PBEsol ΔSCF on r2SCAN+rVV10 geometries gives a Cl atom (bonded to Ge; accepting an H bond from O; one of 3 alike) of intact adsorbed GeCl4 on hydroxylated m-HfO2(-111) with terminal and bridging OH coverages of 2.3 and 2.3 nm⁻² (0.76 nm⁻² coverage) (remark: its lab check passed, but had no case like this; at best metastable, as a reacted form is lower) a Cl 2p3/2 binding energy (referenced to the vacuum level of the adsorbate-free surface, calibrated to one measured line) of 203.58 eV. r2SCAN ΔSCF on r2SCAN+rVV10 geometries gives a Cl atom (in C6H18Cl2GeSbSi2; bonded to Ge; accepting an H bond from O; one of 2 alike) of the adsorbed product of the step O-GeCl3* + Sb(SiMe3)3 → O-GeCl2(Sb(SiMe3)2)* + SiMe3Cl (earlier: GeCl4 binds at O-H and loses Cl as HCl) on α-cristobalite SiO2(101) with 4.9 single silanols per nm² (coverage 0.61 per nm²) (remark: its lab check passed, but had no case like this; the product may have lower forms; less sure, as electrons probably drifted into a level that the hole pulls down) a Cl 2p3/2 binding energy (referenced to the vacuum level of the adsorbate-free surface, calibrated to one measured line) of 205.16 eV.